DFT results

When V8BaO16 (P-1) is calculated with r2SCAN+U, the E_f is -2.60 eV atom⁻¹. We ran r²SCAN on Sr2TeCl2 (P-3m1) and found that its E_f is -2.52 eV atom⁻¹. We ran r²SCAN on anti-CdI2-type Ti2O and found that its E_f is -1.98 eV atom⁻¹. We ran r2SCAN+rVV10 on Ga2GeO5 (P21/c) and found that its E_f is -2.02 eV atom⁻¹. We ran r²SCAN on Li2Sn(OH)6 (P21/c) and found that its E_f is -1.48 eV atom⁻¹. When PbBa3Cl8 (I4/mmm) is calculated with r²SCAN, the E_f is -2.55 eV atom⁻¹. We ran r²SCAN on Pt4Si (P4/nmm) and found that its E_f is -0.48 eV atom⁻¹. We ran r²SCAN on skutterudite Fe4LaAs12 and found that its E_f is -0.33 eV atom⁻¹. When inverse Heusler CoFe2Si (F-43m) is calculated with PBEsol, the E_f is -0.40 eV atom⁻¹. We ran PBEsol on TaVC (P3m1) and found that its E_f is -0.54 eV atom⁻¹. We ran r2SCAN+U+rVV10 on Mn2CuO6 (P-31m) and found that its E_f is -1.26 eV atom⁻¹. When B20 OsSi is calculated with HSE06, the E_f is -0.52 eV atom⁻¹. Experiment gives OsSi (P213) a formation enthalpy of -65.2 kJ/mol (298 K).